DFT results

1. PSG with a cation fraction P/(P + Si) of 1/9 (model Si<sub>32</sub>P<sub>4</sub>O<sub>74</sub>), reaction P=O + NH3 → P(NH2)-OH of one molecule with one P=O bond, at one 1.45 Å bond picked for a low transition state, with the attacked P bonded to 4 O, and the double bond's O to 1 P, with the molecule beside it, before it reacts: r2SCAN+rVV10 (remark: the glass is a bond-switching model; other bonds change too) Bader charge of the attacked P 3.78 e, Bader charge of the double bond's O -1.48 e, Bader charge of the molecule's N -1.37 e, Bader charge of the transferred H 0.45 e